| formula | space group | system | method | calculated band gap [eV] | experimental value |
|---|---|---|---|---|---|
| Ba2BiInS5 | Cmc21 | on the r2SCAN+rVV10 structure | G0W0 from r2SCAN | 2.63 | optical gap = 1.55 eV (powder, 298 K, diffuse reflectance) |